the Ca-Cu-Au-Ga compound CaCuAuGa$_{2}$ (I$\bar{4}$m2) was studied in r2SCAN meta-GGA, where its electric field gradient V$_{zz}$ at Au equals 1.92 ×10²¹ V/m², its EFG asymmetry parameter η at the Au site equals 0.00, its magnitude of the Au quadrupole coupling constant equals 25.4 MHz and its maximum gold nuclear quadrupole resonance (NQR) frequency equals 12.7 MHz. Within r2SCAN + SOC, potassium manganese chloride (K$_{4}$MnCl$_{6}$) (Im$\bar{3}$m) is found to have an orbital moment μ$_{L}$ of Mn with magnetisation parallel to [011] of 0.005 μB and a m$_{orb}$(Mn) for M ∥ a of 0.005 μB. Within r2SCAN meta-GGA, a film of NbN on AlGaN$_{2}$(000$\bar{1}$) is found to have a specific interface energy γ$_{i}$ of 0.44 J/m2. Within r2SCAN with HSE06's shift, glassy In–Ge–Te–Se (11 at.% In, 44 at.% Ge, 18 at.% Te and 27 at.% Se) (remark: a learned potential made the glass; this method failed a lab check: Tauc gap, between like materials) is found to have a calculated optical band gap (Tauc) of 0.493 eV. Within r2SCAN meta-GGA, tantalum oxide (Ta$_{2}$O$_{5}$) (Pmmn) is found to have an rms displacement u$_{rms}$ of Ta along [100] at T = 298 K of 0.060 angstrom, an rms vibrational amplitude of Ta in the b direction at 298 K of 0.059 angstrom, a √⟨u_c²⟩ of Ta at 298 K of 0.053 angstrom, an rms displacement u$_{rms}$ of O along [100] at T = 298 K of 0.101 angstrom, an rms vibrational amplitude of O in the b direction at 298 K of 0.087 angstrom and a √⟨u_c²⟩ of O at 298 K of 0.081 angstrom. O-site F ($\mathrm{F_{O}}$) in paralstonite Ba$_{0.5}$Ca$_{0.5}$CO$_{3}$ (at (0.18, 0.65, 0.18), Wyckoff 6g, synthesis conditions most conducive to this defect) was studied in r2SCAN with HSE06 band edges, where its ΔE$_{f}$(q = +1) with the Fermi energy at the VBM equals -0.93 eV. Within r2SCAN meta-GGA, orthorhombic Cu$_{2}$GeSe$_{3}$ is found to have an rms displacement u$_{rms}$ of Cu along [100] at T = 298 K of 0.125 angstrom, an rms vibrational amplitude of Cu in the b direction at 298 K of 0.125 angstrom, a √⟨u_c²⟩ of Cu at 298 K of 0.130 angstrom, an rms displacement u$_{rms}$ of Ge along [100] at T = 298 K of 0.096 angstrom, an rms vibrational amplitude of Ge in the b direction at 298 K of 0.093 angstrom and a √⟨u_c²⟩ of Ge at 298 K of 0.098 angstrom. Cu3Au-type PdAu$_{3}$ was studied in r2SCAN meta-GGA, where its electric field gradient V$_{zz}$ at Au equals 3.10 ×10²¹ V/m², its EFG asymmetry parameter η at the Au site equals 0.00, its magnitude of the Au quadrupole coupling constant equals 41.1 MHz and its maximum gold nuclear quadrupole resonance (NQR) frequency equals 20.5 MHz. the Ni-Pd-Pt compound Ni$_{5}$Pd$_{2}$Pt$_{2}$ (C2/m) was studied in r2SCAN + SOC, where its m$_{L}$(Pd) with the spin axis along [1 0 −0.57] equals 0.013 μB, its m$_{L}$(Pt) with the spin axis along [1 0 −0.57] equals 0.123 μB, its m$_{L}$(Pd) with the spin axis along [0.30 0 1] equals 0.013 μB and its m$_{L}$(Pt) with the spin axis along [0.30 0 1] equals 0.119 μB. Within r2SCAN with HSE06 band edges, a Ba-on-La antisite defect ($\mathrm{Ba_{La}}$) in barium lanthanum tantalum oxide (Ba$_{2}$LaTaO$_{6}$) (P2$_{1}$/c) (remark: further charges may be stable) is found to have a (0/-1) defect level above the top of the valence band of 1.08 eV and a (0/-1) defect level below the bottom of the conduction band of 4.02 eV. Within r2SCAN meta-GGA, a neutral Gd vacancy ($\mathrm{V_{Gd}}$) in Gd$_{2}$Zn(SO$_{4}$)$_{2}$(TeO$_{3}$)$_{2}$ (P$\bar{1}$) (gadolinium chemical potential at its upper limit) (remark: ends as Zn on Gd's site beside a vacancy of Zn) is found to have an energy of formation of 15.11 eV. Ba-site La ($\mathrm{La_{Ba}}$) in BaSi$_{2}$O$_{5}$ (Pnma) (at the defect's most favorable μ limit) was studied in r2SCAN with HSE06 band edges (remark: further charges may be stable), where its defect formation enthalpy with the Fermi energy at midgap equals -0.53 eV. MoMnP (Pnma) was studied in r2SCAN + SOC, where its Mo orbital moment for magnetization along the c axis equals -0.008 μB, its Mn orbital moment for magnetization along the c axis equals 0.030 μB, its orbital moment μ$_{L}$ of Mo for b-axis magnetisation equals 0.000 μB and its orbital moment μ$_{L}$ of Mn for b-axis magnetisation equals 0.040 μB. Within r2SCAN + SOC, the Mo-Fe-Ir compound Mo$_{3}$Fe$_{8}$Ir (P3m1) is found to have a magneto-crystalline anisotropy energy density K$_{MCA}$ of -3.87 MJ/m³ and a magnetic anisotropy energy (MAE) of -0.46 meV per magnetic atom. Conduction electrons in MgTiSiO$_{5}$ (Cc) was studied in HSE06 + SOC, where its peak relaxation-time-normalized power factor at 300 K equals 17 ×10¹⁰ W/(m K² s), its peak relaxation-time-normalized power factor at 600 K equals 33 ×10¹⁰ W/(m K² s) and its peak relaxation-time-normalized power factor at 900 K equals 39 ×10¹⁰ W/(m K² s). Ti2Pd8Au (C2/m) was studied in r2SCAN meta-GGA, where its magnitude of the Au quadrupole coupling constant equals 84.9 MHz and its maximum gold nuclear quadrupole resonance (NQR) frequency equals 45.7 MHz. Within r2SCAN with HSE06 band edges, Ti-site Nb ($\mathrm{Nb_{Ti}}$) in Ti$_{3}$O$_{3}$N$_{2}$ (Cmcm) (8f site at (0, 0.14, 0.55), in equilibrium with the host's decomposition products) (remark: further charges may be stable) is found to have a ΔE$_{f}$(q = +1) with the Fermi energy at the VBM of -1.86 eV. Within r2SCAN + SOC, the V-Cr-Ga compound V$_{5}$CrGa$_{2}$ (I4/mmm) is found to have a magneto-crystalline anisotropy energy density K$_{MCA}$ of -0.17 MJ/m³. Holes in BaZrF6 (P21/c) was studied in HSE06 + SOC (remark: The holes are so heavy that they may hop rather than move in bands, which the calculation assumes), where its peak relaxation-time-normalized power factor at 300 K equals 6.7 ×10¹⁰ W/(m K² s), its peak relaxation-time-normalized power factor at 600 K equals 7.1 ×10¹⁰ W/(m K² s) and its peak relaxation-time-normalized power factor at 900 K equals 6.6 ×10¹⁰ W/(m K² s). La$_{4}$IrAsTe$_{2}$ (P2/m) was studied in r2SCAN+rVV10, where its shear modulus μ equals 22.1 GPa, its Young modulus equals 59.3 GPa, its Poisson's ratio σ equals 0.34, its bulk modulus equals 61.7 GPa, its universal anisotropy factor A$_{U}$ equals 3.3 and its ratio of bulk to shear moduli (K/G) equals 2.80. Within r2SCAN+rVV10, rhombohedral GeSb$_{2}$Te$_{4}$(0001) with a tetragonal Zr$_{3}$GeO$_{8}$(001) overlayer is found to have an interfacial dipole energy of 0.25 eV. Within r2SCAN meta-GGA, the Ti-Cu-Ga compound Ti$_{3}$Cu$_{2}$Ga (P4/mmm) is found to have a T$_{N}$ of 94 K and a Curie-Weiss temperature θ$_{CW}$ of 172 K. Rh(001)/YAlO$_{3}$(010) was studied in r2SCAN+rVV10 (remark: this method failed a lab check: a work of adhesion's change between two substrates), where its W$_{sep}$ equals 1.00 J/m2, its interfacial work of adhesion (bounded above by 2γ of the metal) equals 1.00 J/m2 and its Young contact angle θ$_{Y}$ equals 132 deg. glassy In–Ge–Sb–Se (9 at.% In, 8 at.% Ge, 12 at.% Sb and 71 at.% Se) was studied in r2SCAN with HSE06's shift, where its calculated optical band gap (Tauc) equals 1.591 eV.